{"formula": "Cr₃Mo₂C₂", "sg": "C2/m, monoclinic", "case": "-1.2% uniaxial strain along [100]", "xc": "MS-PBEl", "remark": "doubtful: the average over energy may be far from the value at the Fermi level itself, and can even change the other way", "N(E) within ~0.2 eV of EF [states/eV per atom]": 0.685}
{"formula": "CaAuGa6", "sg": "P4/mmm", "case": "+3% biaxial strain in the (001) plane, other dimensions held", "xc": "DFT-r2SCAN", "remark": "doubtful: the k-mesh, or the interpolation on it, may be too coarse", "N(E) within ~0.2 eV of EF [states/eV per atom]": 0.299}
{"formula": "Zr₂N₂Te", "sg": "P3̄m1, trigonal", "case": "-0.75% uniaxial strain along [11-20]", "xc": "DFT-PBEsol", "N(E) within ~0.2 eV of EF [states/eV per atom]": 0.138, "strain-induced change in total energy [meV atom⁻¹]": 0.528, "axial stress under uniaxial loading (tensile positive) [GPa]": -1.274}
{"formula": "Ga₄NP₂As", "sg": "P3m1, trigonal", "case": "on the lattice of Al4NP2As", "xc": "DFT-r2SCAN", "N(E) within ~0.2 eV of EF [states/eV per atom]": 0.045}
{"formula": "NaRhF6", "sg": "R-3", "case": "+0.5% biaxial strain in the (0001) plane", "xc": "DFT-PBEsol", "N(E) within ~0.2 eV of EF [states/eV per atom]": 0.901, "spin polarization near the Fermi level [%]": -100, "highest spin magnetic moment among all atomic sites [Bohr magnetons]": 1.190, "direction-averaged in-plane stress σip (positive for tension) [GPa]": 0.043}
{"formula": "Ga₃Sb₂", "sg": "R3̄m, rhombohedral", "xc": "r2SCAN-L", "N(E) within ~0.2 eV of EF [states/eV per atom]": 0.456}
{"formula": "AlCu₂Sr₂", "sg": "R3̄m, rhombohedral", "case": "+1.2% biaxial strain in the (0001) plane", "xc": "OFR2", "N(E) within ~0.2 eV of EF [states/eV per atom]": 0.690}
{"formula": "PdS₂ (palladium disulfide)", "sg": "Pnnm, orthorhombic", "case": "+3.6% biaxial strain in the (100) plane", "xc": "DFT (LDA)", "N(E) within ~0.2 eV of EF [states/eV per atom]": 0.559}